Calculated properties

1. W(110) + 3.5 Cl/nm² (adsorbed on the bare surface), 0.85 nm^2 surface supercell: r2SCAN+rVV10 (remark: from a provisional projection) baseline mean ICOHP per surviving W–W back bond, prior to modification, surface W that goes on to bond 1 added Cl -2.60 eV, avg. ICOHP (W–W back bonds, intact), after modification, surface W bound to 1 added Cl -2.49 eV